DFT results

r2SCAN meta-GGA predicts that Y3ZrO6 [R3] (no spin) has a formation energy of -3.69 eV atom⁻¹.

r²SCAN, with faces that a learned potential relaxed and DFT didn't gives ScNiGa [Pnma] a 5 nm particle formation energy from slabs optimized with a machine learning potential rather than DFT of -0.466 eV atom⁻¹.

r2SCAN meta-GGA predicts that the LaPdSn2 (110) surface [Cmcm] (remark: on (110), next to La and Sn) has a DFT-r2SCAN reaction barrier for H2 dissociation starting from the free molecule and clean surface of 0.072 eV, a dissociation barrier of adsorbed H2 (r2SCAN) of 0.23 eV, a r2SCAN TS energy for H2 dissociation relative to the gas-phase molecule and clean surface of 0.07 eV and an EFS(H2 dissociation, adjacent fragments, r²SCAN) of -0.18 eV.

r2SCAN meta-GGA gives Sr2PbO4 (strontium orthoplumbate) [Pbam] a total magnetic moment per atom of 0.00 μB per atom.

r²SCAN+rVV10 predicts that GeW17Se36 [P-6m2] has a compression modulus of 51 GPa.

r²SCAN+rVV10 predicts that CaZr4S8 [R-3m] has a mass per unit volume of 3.65 g/cm3, an energy relative to competing phases of 6 meV atom⁻¹, a crystal binding energy relative to isolated atoms of 5.82 eV atom⁻¹ and a DOS at the Fermi level of 0.35 per eV per atom.

the study of doping limits (r²SCAN, against HSE06's band edges) gives Cu4CdZnSn2S8 [P-42m] an n-type dopability limit below the conduction-band minimum (CBM) of 0.39 eV and a lowest Fermi level attainable by p-type doping, referenced to the VBM of 0.24 eV.

r2SCAN meta-GGA predicts that AgCu2SbSe4 [I-42m] has a mass per unit volume of 5.78 g/cm3, an energy relative to competing phases of 15 meV atom⁻¹ and a crystal binding energy relative to isolated atoms of 3.12 eV atom⁻¹.

r2SCAN meta-GGA gives the BaAg2GeTe4 (010) surface [I222] an ionization potential (IP) of 5.02 eV.

r2SCAN meta-GGA gives Pd3Au2Bi [P4/mmm] a cell volume per atom of 17.5 Å³/atom.

r2SCAN meta-GGA gives Ba2InRuO6 [P-3m1] a mass per unit volume of 6.77 g/cm3, an energy relative to competing phases of 29 meV atom⁻¹ and a crystal binding energy relative to isolated atoms of 5.17 eV atom⁻¹.

derived from HSE06, and from the study of self-trapping (r²SCAN, with the carrier's self-interaction removed), with any spin-orbit correction predicts that orthorhombic perovskite calcium titanium oxide has a calculated bandgap with any SOC correction, minus the depth of the hole polaron level of 2.48 eV.

r²SCAN+rVV10 predicts that Cs2K5Au3 [Cmc21] has a total magnetic moment per atom of 0.00 μB per atom.

GGA-PBEsol gives Ca7Ga3N2 [Cmmm] a cell volume per atom of 22.5 Å³/atom.

r2SCAN meta-GGA predicts that the Mg2GaPN4 (230) surface [Pmn21] has a surface energy σ of 1.58 J/m2.

r2SCAN meta-GGA gives the Ti4TaMo (110) surface [C2/m] a work function φ of 3.45 eV.